Si: the Si(001) surface with 1 N, 1 O and 1 Si added, structure 770a1a / PBEsol / ΔE vs. initial structure: 0.60 eV